{"compound": "In-Ga-Zn oxide (amorphous, 2:1:3 metal atomic ratio)", "system": "In atom (with a share of the trapped electrons; neighbours O at 2.11, 2.19, 2.26 and 2.57 Å; nearest metal Zn at 2.57 Å; 1.8 Å from the defect) at an O vacancy holding one H (charge -1; as H on metal; the missing O was bonded to 1 In and 2 Zn; nearest metals Zn at 1.2 Å, In at 1.8 Å, Zn at 2.0 Å, Zn at 3.2 Å and Zn at 3.3 Å)", "method": "HSE06 ΔSCF on r2SCAN geometries", "remark": "not checked against measurements; a learned potential made the glass; it may ionize in a larger cell; metals trap two of the electrons, and in HSE06 such forms are almost never as stable as charge +1; without the cell's charged background, about 0.2 eV higher per unit of positive charge", "In 3d chemical shift in binding energy, referenced to the average of all In sites in the defect-free film [eV]": -0.62}
{"compound": "monolayer NbOCl2 in the NbOI2 structure", "system": "ε = +4% along the halide-bridged direction, metal-oxygen chain axis held fixed, relaxed from a polar initial structure", "method": "r2SCAN+rVV10", "remark": "not checked against measurements", "valence band maximum relative to the vacuum above (at X) [eV]": -6.163, "E_CBM at Y w.r.t. the vacuum above the top surface [eV]": -5.219}
{"compound": "an O vacancy with added NH near the interface of SiO2 on relaxed Si0.25Ge0.75(001)", "system": "0.0 Å into the amorphous SiO2 from interface 1", "method": "HISS", "remark": "one site in one model; not checked against measurements", "energy released on binding a free NH radical (positive if bound), charge 0 throughout [eV]": 5.26, "E_b (positive = bound) vs. free NH radical, E_F = E_VBM of Si0.25Ge0.75 [eV]": 5.26, "ΔE_b (positive if bound) vs. free •NH, E_F = (E_VBM + E_CBM)/2 of Si0.25Ge0.75 [eV]": 5.26, "binding energy (positive if bound) relative to a free NH radical, Fermi level at the CBM of Si0.25Ge0.75 [eV]": 5.26}
{"compound": "baddeleyite (ZrO2)", "system": "N-on-O substitution neighboring a Mg-on-Zr substitution, charge state +2, 3-fold coordinated O site, C1 symmetry", "method": "HSE06 at r2SCAN's lattice", "minimum N-O bond distance at the defect site [Å]": 1.302}
{"compound": "sinoite (Si2N2O)", "system": "H interstitial defect neighboring an Al-on-Si substitution, ground-state structure at each charge state q", "method": "HSE06", "remark": "the pair may not be bound; not checked against measurements", "relaxation volume of the defect with charge -2, electron chemical potential at the VBM [Å3]": 12.3, "relaxation volume for q = -2, E_F at the CBM [Å3]": -6.2, "biaxial strain coefficient of the formation energy ((001) plane, tensile strain positive) in charge state -2, Fermi energy at the valence-band maximum [meV/%]": -151, "dE_f/dε (uniaxial stress ∥ [100], tensile ε > 0, q = -2, E_F = E_VBM) [meV/%]": -101}
{"compound": "Mo", "space_group": "Im-3m, #229", "system": "substitutional-interstitial Mn-C pair (Mn on the Mo site), supercell of 108 sites, pair distance 3.52 Å, 2 shared host neighbours, C with 6 neighbouring Mo", "method": "r2SCAN", "excess relaxation volume of the pair over the two separated defects combined [Å3]": 0.2, "maximum displacement d_max of the host atoms [Å]": 0.38, "partial charge on manganese from Bader analysis [e]": 0.28, "closest Mn-Mo contact [Å]": 2.74, "displacement of Mn from the ideal lattice site [Å]": 0.03, "partial charge on carbon from Bader analysis [e]": -1.50}
{"compound": "Ni(dmap)2 adsorbed on Ni/Si-terminated NiSi(111) precovered with 3.9 CH3 per nm²", "system": "1.54 nm² cell, dmap: 1-dimethylamino-2-propoxide", "method": "r2SCAN+rVV10//rev-vdW-DF2", "remark": "the same calculation in rev-vdW-DF2 missed its lab check on clean surfaces; a bond is so stretched that an adsorbate may be little more than its pieces", "surface binding energy of the adsorbate, E_b (negative if bound) [eV]": -2.86}
{"compound": "amorphous In-Ga oxide (In:Ga = 1:1)", "system": "In atom (bonded to 5 O; 3.73 Å from the defect) at an O vacancy (charge +2; the missing O was bonded to 1 In and 2 Ga; nearest metals In at 2.4 Å, Ga at 2.9 Å, In at 3.3 Å, Ga at 3.4 Å and Ga at 3.5 Å)", "method": "LAK on r2SCAN geometries", "remark": "such values missed their lab check, which had only other elements; a learned potential made the glass; includes a lasting rearrangement of the glass; the sign means little, as η is near 1", "C_Q (e²qQ/h) of ¹¹⁵In [MHz]": -106}
{"compound": "low-quartz SiO2(0001), bare, siloxane-terminated", "system": "surface O atom (bonded to Si, and to Si of the adsorbate; 0.7 Å above the adsorbate-free surface's top heavy atom) beside the adsorbed product of the step SiMe3(NMe2) → SiMe3* + NMe2*, coverage = 0.70/nm2", "method": "HSE06 ΔSCF on r2SCAN+rVV10 geometries", "remark": "its lab check passed, but had no case like this; the product may have lower forms", "E_B(O 1s) (adsorbate-free surface E_vac = 0, calibrated to one experimental line) [eV]": 537.38, "O 1s chemical shift referenced to the substrate's own O 1s line [eV]": -0.92}
{"compound": "MoP", "space_group": "P-6m2, #187", "system": "Os impurity, element-rich limits at μ_i = μ_i(pure element) or where a vacancy formation energy reaches zero, other compounds neglected", "method": "optB86b-vdW on r2SCAN geometries", "remark": "the same calculation in r2SCAN missed its lab check; this route is in doubt", "activation energy for Mo-vacancy-mediated diffusion at equilibrium under Mo-rich conditions, referenced to the most stable site [eV]": 5.99, "Mo-rich equilibrium activation enthalpy of diffusion via V_P, with its most stable site as the zero of energy [eV]": 5.09, "P-rich equilibrium activation enthalpy of diffusion via V_Mo, with its most stable site as the zero of energy [eV]": 4.62, "activation energy for P-vacancy-mediated diffusion at equilibrium under P-rich conditions, referenced to the most stable site [eV]": 9.21}
{"compound": "Al(N(CH3)2)Cl* → AlCl* + N(CH3)2* on the Al-terminated D0_23-ZrAl3(110) surface", "method": "r2SCAN+rVV10//rev-vdW-DF2", "remark": "the same calculation in rev-vdW-DF2 missed its lab check", "activation barrier relative to the adsorbed reactant [eV]": 0.98}
{"compound": "Ru65Nb35 with an amorphous structure", "system": "quenched from the melt", "method": "PBEsol", "remark": "a learned potential made the glass", "DOS at the Fermi level [states/(eV atom)]": 0.92}
{"compound": "B3-type GaN with cation-site occupancies of 37.5% Zn and 12.5% Mo", "system": "relaxed lattice parameters and positions (zero stress), one Ga24Zn18Mo6N48 SQS, no configurational averaging", "method": "LDA", "remark": "not checked against measurements; a structure has almost no gap, so the k-mesh may be too coarse; sensitive to the k-mesh or electronic state", "ΔE vs. wurtzite (B4) [meV per formula unit]": -43.1}
{"compound": "GaAs(110) passivated with one OH group on every outermost Ga and one H atom on every outermost As", "system": "band of the antisymmetric deformation of CH3 bonded to Si (6 modes per cell) at the reacting site after the step O-H* + SiMe3(NMe2) → O-SiMe3* + HNMe2, supercell cross-section 1.4 nm²", "method": "PBEsol", "remark": "not checked against measurements; the product may have lower forms", "I_IR per cell (E ⊥ surface) [km/mol]": 9.3}
{"compound": "hydroxylated (111)-oriented slab of bixbyite Y2O3 with 3.1 bridged OH groups per nm²", "system": "surface Y atom (bonded to 6 O, and to Cl of the adsorbate; 1.5 Å below the adsorbate-free surface's top heavy atom; one of 4 alike) beside reacted HfCl4 (split into Cl3Hf (on O and Y) and Cl (on Y)), coverage = 0.52/nm2", "method": "HSE06 ΔSCF on r2SCAN+rVV10 geometries", "remark": "its lab check passed, but had no case like this; its calibration, in a metal, may not carry over; other products may be lower; less sure for a transition metal in a compound", "E_B(Y 3d5/2) (adsorbate-free surface E_vac = 0, calibrated to one experimental line) [eV]": 160.45}
{"compound": "a-InZnO (In:Zn = 2:1)", "system": "O atom (bonded to 3 In and 1 Zn; 3.76 Å from the defect) at interstitial H (charge +1; as a hydroxyl; nearest metals Zn at 2.5 Å, In at 2.6 Å, In at 2.6 Å, Zn at 2.7 Å and In at 2.8 Å)", "method": "r2SCAN", "remark": "such values missed their lab check; a learned potential made the glass", "C_Q (e²qQ/h) of ¹⁷O [MHz]": -1.77, "electric field gradient asymmetry parameter": 0.43}